DFT results

CoCuNi2Sn4 (P-3m1, no. 164) was studied in r2SCAN meta-GGA, where its volume per atom equals 17.3 Å³/atom.